DFT results

optPBE-vdW predicts that LaPtYZn (Amm2, No. 38) has a V/N of 24.9 A^3/atom. BEEF-vdW predicts that Hf₃O₂S₂Sc (P3m1, No. 156) has a heat of formation of -1.82 eV per atom.